{"formula": "Al2Ga3Sb3Se3", "sg": "Pmm2, No. 25", "xc": "MS2", "remark": "doubtful: it includes the strain energy of another functional's geometry", "excess enthalpy over a mechanical mixture of Pmm2 Al5Sb3Se3 and Pmm2 Ga5Sb3Se3 [meV atom⁻¹]": 20.34}